First-principles data

Task: estimate the DFT code (r2SCAN) result for aluminum-doped 4H-SiC with a doping concentration of 10^20.52 cm⁻³, grown at 2200 °C, an anion share of 1 and a hydrogen pressure of 10^−1 bar (remark: hydrogen from H2 or its compound with the anion, whichever gives it the lower chemical potential).
Answer: log10 hole carrier concentration (cm-3) 20.52, log10 of the compensating charge concentration in cm⁻³ 16.75 and dopant supersaturation -0.133 eV

Q: What does our DFT code (r2SCAN) give for SnS grown in a hydrogen ambient (10^−2.5 bar, 700 °C, anion share 1) with Na at a doping level of 10^18 cm⁻³ and given a post-growth anneal at 275 °C (remark: hydrogen from H2 or its compound with the anion, whichever gives it the lower chemical potential)?
A: The log10 hole carrier concentration (cm-3) is 20.41, the acceptor level above the valence band maximum is 0.00141 eV, the log10 of the compensating charge concentration in cm⁻³ is 15.05 and the dopant supersaturation is -0.663 eV.

Task: estimate the DFT code (r2SCAN) result for WS2:Nb (N_Nb = 10^20 cm⁻³, T_growth = 1100 °C, anion share = 0.65).
Answer: log10 hole carrier concentration (cm-3) 20.00, log10 of the solubility limit in cm⁻³ 20.78 and dopant supersaturation -0.521 eV

Task: estimate the VASP (PBEsol) result for ZnTe grown in a hydrogen ambient (10^−1 bar, 250 °C, anion share 0.23) with As at a doping level of 10^20.2 cm⁻³ and given a post-growth anneal at 250 °C.
Answer: log10 hole carrier concentration (cm-3) 20.20 and dopant supersaturation 0.308 eV

Q: What does our DFT code (r2SCAN) give for SnSe:Na (N_Na = 10^19.7 cm⁻³, T_growth = 700 °C, anion share = 1)?
A: The log10 hole carrier concentration (cm-3) is 20.42, the log10 of the compensating charge concentration in cm⁻³ is 15.86, the log10 of the solubility limit in cm⁻³ is 20.67 and the dopant supersaturation is -0.288 eV.